DFT results

r²SCAN gives orthorhombic Ag$_2$Pb$_3$Bi (#42) a volume of 26 Å³ per atom.
PBEsol, Reuss's bound at 300 K gives Pd3Tl2Te2 (R-3m) a Reuss-averaged bulk modulus at 300 K (PBEsol) of 53 GPa.
PBE0 gives monoclinic LuAlB$_2$O$_6$ (#15) a magnetization M of 0.0 μ_B/atom.
GGA-PBEsol gives triclinic Na$_2$Ca(CO$_3$)$_2$ (#1) an electronic contribution to the dielectric constant of 2.54, a wavenumber of the lowest optical phonon at the Γ point of 65 cm⁻¹, a frequency of the highest optical mode at the Γ point (LO–TO splitting included) of 1566 cm⁻¹ and a dielectric factor 1/ε∞ − 1/ε0 in the Fröhlich coupling of 0.282.
r²SCAN gives cubic CsNaPbF$_6$ (#216) a ΔE$_f$ of -2.6 eV per atom.
r2SCAN+rVV10 gives tetragonal LuCd$_2$Sn (#123) a volume of 22 Å³ per atom.
r2SCAN+rVV10 predicts that cubic CaSnF$_6$ (#225) has a density of 3.06 g cm⁻³, a signed distance to the hull of all other phases (positive above) of 6 meV/atom and a cohesion energy of 4.71 eV per atom.
r²SCAN gives hP16-WB$_3$ a ΔE$_f$ of -0.3 eV per atom.
r2SCAN+rVV10 gives tetragonal Na$_4$Tl$_{15}$Te$_{20}$ (#79) a volume of 33 Å³ per atom.
vdW-DF-cx gives trigonal InGa$_3$Se$_3$S (#156) a volume of 25 Å³ per atom.
r²SCAN predicts that Ag2In3Pb (Fmm2) has a ΔE$_f$ of 0.0 eV per atom.
HSE gives rhombohedral K$_2$Pb$_2$O$_3$ (#166) a calculated smallest valence-to-conduction band separation at the same k-point of 2.37 eV.
r2SCAN+rVV10 gives monoclinic HgZn$_3$O$_4$ (#5) a ΔE$_f$ of -1.3 eV per atom.
r2SCAN+rVV10 predicts that orthorhombic Rh$_3$Te$_4$ (#64) has a density of 8.80 g cm⁻³, a signed distance to the hull of all other phases (positive above) of 78 meV/atom, a cohesion energy of 4.29 eV per atom and a Fermi-level density of states of 0.80 per eV per atom.
PET-OMAD, Reuss's bound at 300 K (on a structure that the potential relaxed and DFT didn't) predicts that CaF2 (P-62m) has a Reuss bulk modulus at 300 K from a machine-learning interatomic potential of 81 GPa. In the lab, CaF2 (Fm-3m) shows a bulk modulus of 82.71 GPa (single crystal).
LDA predicts that NaNb2S4 (P2/m) has a density of 4.16 g cm⁻³ and a Fermi-level density of states of 0.43 per eV per atom.
r²SCAN predicts that tetragonal GaAl (#123) has a ΔE$_f$ of 0.1 eV per atom.
r2SCAN, of the electrons alone, at long wavelengths predicts that orthorhombic Tm$_3$ScTe$_6$ (#43) has an index of refraction (n) of 2.951 and an optical anisotropy Δn of 0.085.
GGA-PBEsol gives orthorhombic LiBaSrAu (#59) a 300 K nanowire resistivity for a square cross section 8 nm on a side of 48.1 μΩ-cm.
r²SCAN gives LiGa2SbO6 (Pmn21) a high-frequency dielectric constant ε$_∞$ (r2SCAN) of 3.74.
r²SCAN predicts that trigonal Li$_2$HfN$_2$ (#164) has an effective mass of electrons of 0.74 m_e.
r²SCAN predicts that hexagonal LiAuSn (#194) has a density of 9.23 g cm⁻³, a signed distance to the hull of all other phases (positive above) of -7 meV/atom and a Fermi-level density of states of 0.26 per eV per atom.
r²SCAN predicts that cubic Pd$_2$Sb (#225) has a density of 9.50 g cm⁻³, a signed distance to the hull of all other phases (positive above) of 90 meV/atom, a cohesion energy of 3.94 eV per atom and a Fermi-level density of states of 0.55 per eV per atom. In experiments on Pd2Sb (naldrettite, Cmc21), the density is 10.694 g/cm³ (calculated from X-ray cell).
r2SCAN+rVV10 gives BaTh2P3 (P-3m1) a calculated bandgap energy of 0.0 eV.
r2SCAN+rVV10 gives monoclinic LaBr$_3$(ClO$_2$)$_2$ (#10) a wavenumber of the lowest optical phonon at the Γ point of -55 cm⁻¹ and a frequency of the highest optical mode at the Γ point (LO–TO splitting included) of 834 cm⁻¹.
G0W0@r2SCAN, before the exciton predicts that Ca3Lu(BO3)3 (Ama2) has a calculated E$_g$ (G0W0, no excitonic correction) of 7.03 eV.
r²SCAN predicts that rhombohedral LiPaN$_2$ (#166) has a static k value of 29.
HSE06+D3 gives rhombohedral Bi$_2$TeS$_2$ (#160) a magnetization M of 0.0 μ_B/atom.
r2SCAN+rVV10 gives trigonal TaSiC$_2$ (#156) a negative of the ratio of the real to the imaginary part of the permittivity at 633 nm of 0.00 and a reflectance at 633 nm of 45 %.
GGA-PBEsol predicts that cubic V$_3$AlC (#221) has a ΔE$_f$ of -0.3 eV per atom.
DD-r2SCANH with spin-orbit coupling predicts that tetragonal AgCd$_2$AlTe$_4$ (#121) has a DD-r²SCANH E$_g$(min. direct) − E$_g$(fundamental) of 0.00 eV.
HSE predicts that monoclinic Cs$_2$Ti$_6$O$_{13}$ (#12) (remark: without LO-TO splitting) has a highest Γ-point phonon frequency of 909 cm⁻¹.